{"compound": "rock-salt MgO(100) covered by α-Ti3SiC2(0001), coincidence cell 2", "method": "r2SCAN+rVV10", "remark": "this method failed a lab check: work of separation", "work of separation [J/m^2]": 0.897}
{"compound": "P63/mmc MnAs(10-10) on Pn-3m SiC2N4(110)", "method": "r2SCAN+rVV10", "remark": "this method failed a lab check: work of separation", "work of separation [J/m^2]": 0.740}
{"compound": "α-Li3N(10-10) covered by fcc Pt(110)", "method": "r2SCAN+rVV10", "remark": "this method failed a lab check: work of separation", "work of separation [J/m^2]": 2.51}
{"compound": "Sn(101)/single-layer Sb2Te3 junction", "method": "r2SCAN+rVV10 with HSE06 band edges", "remark": "this method failed a lab check: a barrier's change between two contacts, against spectra", "ΦBn [eV]": -0.0933, "ΦBp [eV]": 0.827}
{"compound": "AlP(110) covered by LaSi2", "method": "DFT (r2SCAN)", "energy per unit interface area [J/m^2]": 0.474}
{"compound": "I4/mmm MoSi2(001) on I-43d Bi4Si3O12(100)", "method": "r2SCAN+rVV10", "remark": "this method failed a lab check: work of separation", "work of separation [J/m^2]": 1.60}
{"compound": "cubic Si(111) covered by trigonal Tm2O2S(0001), coincidence cell 3", "method": "r2SCAN+rVV10", "shortest nearest-neighbor distance across the interface [Å]": 1.72}
{"compound": "TaSe3 homobilayer", "method": "r2SCAN+rVV10", "normal stiffness per unit area [GPa/nm]": 64.2, "interlayer shear force constant per unit area [GPa/nm]": 16.3, "interlayer gap measured between outermost atom centers [Å]": 1.27}
{"compound": "Co3Sc/a-HfO2 gate stack", "method": "DFT (r2SCAN)", "remark": "a learned potential made the glass", "vacuum work function of the separated metal slab [eV]": 3.30, "rigid work of separation [J/m^2]": 3.77}
{"compound": "cubic CdS(111)A covered by trigonal MgO2H2(0001)", "method": "r2SCAN+rVV10", "work of separation [J/m^2]": 0.152, "shortest nearest-neighbor distance across the interface [Å]": 2.50, "interface dipole potential step ΔV [eV]": -0.110}
{"compound": "P3121 BaZnO2(10-10) on R-3m Al4C3(0001)", "method": "r2SCAN+rVV10 with HSE06 band edges", "valence band lineup (BaZnO2 measured from Al4C3) [eV]": -1.62, "conduction band lineup (BaZnO2 measured from Al4C3) [eV]": 0.217}
{"compound": "ZnS(110) covered by Er3Si5", "method": "r2SCAN with HSE06 band edges", "remark": "this method failed a lab check: a barrier's change between two contacts on one III–V crystal; this method failed a lab check: a barrier's change between two nitrides or other such compounds on Si or Ge; 4f levels left out", "ΦBn [eV]": 1.15, "ΦBp [eV]": 2.21}
{"compound": "rhombohedral B13C2(01-12)/orthorhombic Ag2O3(010) interface", "method": "r2SCAN+rVV10 with HSE06 band edges", "remark": "this method failed a lab check: a barrier's change between two metals on one substrate", "ΦBn [eV]": 0.244, "ΦBp [eV]": 1.46}
{"compound": "NaCl-type LiH(100)/cubic GaAs(100) stack", "method": "r2SCAN+rVV10 with HSE06 band edges", "valence band lineup (LiH measured from GaAs) [eV]": -1.76, "conduction band lineup (LiH measured from GaAs) [eV]": 0.900}
{"compound": "columbite CaNb2O6(110) covered by orthorhombic SrCaSn(001)", "method": "r2SCAN+rVV10", "work of separation [J/m^2]": 1.73, "shortest nearest-neighbor distance across the interface [Å]": 2.21, "interface dipole potential step ΔV [eV]": -1.43}
{"compound": "tetragonal AlInAs2(100) [zincblende (110)] covered by hexagonal SrPd5(10-10)", "method": "r2SCAN+rVV10", "shortest nearest-neighbor distance across the interface [Å]": 2.35, "interface dipole potential step ΔV [eV]": 0.643}
{"compound": "P42/ncm AuBr(001) on F-43m AlAs(100), fit 2", "method": "r2SCAN+rVV10", "work of separation [J/m^2]": 0.311, "shortest nearest-neighbor distance across the interface [Å]": 3.04, "interface dipole potential step ΔV [eV]": -1.18}
{"compound": "P4/mbm Mo3B2(100) on Pnma YScO3(001)", "method": "r2SCAN+rVV10 with HSE06 band edges", "remark": "this method failed a lab check: a barrier's change between two metals on one substrate", "ΦBn [eV]": 2.75, "ΦBp [eV]": 3.55}
{"compound": "cubic InAs(110) covered by monoclinic Al2O3(100)", "method": "r2SCAN+rVV10", "work of separation [J/m^2]": 0.245, "shortest nearest-neighbor distance across the interface [Å]": 3.05, "interface dipole potential step ΔV [eV]": 0.0758}
{"compound": "β-ThCl4(101) covered by α-Al(100)", "method": "r2SCAN+rVV10", "shortest nearest-neighbor distance across the interface [Å]": 3.02, "interface dipole potential step ΔV [eV]": -0.233}
{"compound": "Ga0.6875Al0.3125N/Ga0.75Al0.25N heterostructure on GaN(0001)", "method": "HSE06 + SOC", "conduction band lineup (Ga0.75Al0.25N measured from Ga0.6875Al0.3125N) [eV]": -0.0729, "calculated band gap Eg of Ga0.6875Al0.3125N [eV]": 3.80, "calculated band gap Eg of Ga0.75Al0.25N [eV]": 3.68}
{"compound": "CdZnTe2(110) covered by VSi2", "method": "DFT (r2SCAN)", "energy per unit interface area [J/m^2]": 1.57}
{"compound": "olivine-type BeAl2O4(010) covered by hexagonal C(0001)", "method": "r2SCAN+rVV10", "shortest nearest-neighbor distance across the interface [Å]": 2.87, "interface dipole potential step ΔV [eV]": -0.573}
{"compound": "rhombohedral ZrScN2(10-14) slab", "space_group": "R-3m", "method": "PET-MAD, on structures that it relaxed and DFT didn't", "remark": "on (10−14), O next to Zr, H to N and Zr", "ΔE‡(H2O* dissociation, MLIP//MLIP) [eV]": 0.23, "MLIP transition-state energy for H2O dissociation on MLIP-relaxed structures [eV]": -0.47}
{"compound": "mullite-type Bi2Al4O9(001) covered by bcc Mo(110)", "method": "r2SCAN+rVV10", "remark": "this method failed a lab check: work of separation", "work of separation [J/m^2]": 1.67}
{"compound": "InP(001) covered by Ru2Si", "method": "r2SCAN with HSE06 band edges", "remark": "this method failed a lab check: a barrier's change between two contacts on one III–V crystal; this method failed a lab check: a barrier's change between two nitrides or other such compounds on Si or Ge", "ΦBn [eV]": 0.393, "ΦBp [eV]": 0.943}
{"compound": "cubic InAs(100) covered by cubic NbN(100)", "method": "r2SCAN+rVV10", "shortest nearest-neighbor distance across the interface [Å]": 2.49, "interface dipole potential step ΔV [eV]": -0.969}
{"compound": "orthorhombic Sb2S3(101)/trigonal BaMg2As2(0001) stack, coincidence cell 2", "method": "r2SCAN+rVV10 with HSE06 band edges", "valence band lineup (Sb2S3 measured from BaMg2As2) [eV]": -1.40, "conduction band lineup (Sb2S3 measured from BaMg2As2) [eV]": -1.18}
{"compound": "monoclinic TiO(20-1) covered by tetragonal Sn(110)", "method": "r2SCAN+rVV10", "work of separation [J/m^2]": 1.81, "shortest nearest-neighbor distance across the interface [Å]": 2.83, "CPD [eV]": 1.76}
{"compound": "InOCl/PtSSe vdW heterojunction", "method": "r2SCAN+rVV10", "binding energy Eb [meV/Å²]": 10.4, "d_interlayer [Å]": 3.42, "potential step due to the interface dipole [eV]": -0.0252}
{"compound": "Ti6AlSn", "space_group": "P-6m2", "method": "DFT (r2SCAN)", "ρ [g/cm3]": 5.21, "energy above the lowest-energy combination of other phases [meV/atom]": 21, "cohesive energy [eV per atom]": 4.67, "electronic DOS g(EF) [per eV per atom]": 0.67}
{"compound": "ScOBr on Bi2Se3", "method": "r2SCAN+rVV10 with HSE06 band edges", "conduction band lineup (ScOBr measured from Bi2Se3) [eV]": 2.12}